Calculated properties

[r2SCAN] InAlAsSb (space group #156): lattice constant a = 4.331 Å, lattice constant c = 21.37 Å
[PBEsol] HfZr3 (space group #194), W atom occupying a Hf lattice site, 1 out of 6: density of states within about 0.4 eV of the Fermi level = 1.117 states/eV per atom
[PBE] In2B (space group Pnnm): density of states within about 0.2 eV of the Fermi level = 0.326 states/eV per atom
[PET-OMat-S (machine-learned potential)] TiGe (space group P63/mmc), (0001) surface, 15.2 Å film: surface energy = 1.15 J/m²
[PBE] Ge3C (space group P-4m2), neutral Ge vacancy (next to 2 C and 2 Ge), 32-atom cell: density of states within about 0.4 eV of the Fermi level = 0.245 states/eV per atom
[WC+SOC] Ag3Pd (space group #221): density of states within about 0.4 eV of the Fermi level = 0.276 states/eV per atom
[PBE] clinopyroxene MgGeO3(001) surface, t_film = 7.7 Å: surface energy = 1.22 J/m²
[PET-OMAD-S (machine-learned potential)] α-Ga(001) surface, t_film = 6.7 Å: surface energy = 0.62 J/m² [measured: Ga (Cmce): mean surface energy = 0.77 J/m² (293 K)]
[PBE] Cs4PBr (space group R-3m), neutral P vacancy, 24-atom cell: density of states within about 0.4 eV of the Fermi level = 0.358 states/eV per atom
[PET-OMAD-S+D3(BJ) (machine-learned potential)] Bi4Sb2Se3Te6 (space group #8): bulk modulus = 45 GPa
[LDA] Fe2PdPt5 (space group Fmmm): net magnetic moment = 0.91 μB per atom
[HSE06@PBE] rock-salt NaCl (space group Fm-3m), (001) surface, 5.6 Å film: calculated band gap = 6.38 eV [measured: bulk NaCl (Fm-3m): band gap = 8.77 eV (direct)]
[PBEsol] HfTiO4(100) surface (space group #5), t_film = 4.8 Å: ionization potential = 7.99 eV
[r²SCAN+D3(BJ)-ATM] CaCdBr4 (space group #10), isolated sheet, 3 ML: calculated smallest direct gap = 3.904 eV
[PBEsol] InAlPBi (space group R3m), (11-20) surface, 8.6 Å film: surface energy = 0.49 J/m²
[PBE+D3(BJ)] K3BiO3 (space group #198), Cd atom occupying a Bi lattice site, 1 out of 4: substitution energy = 2.62 eV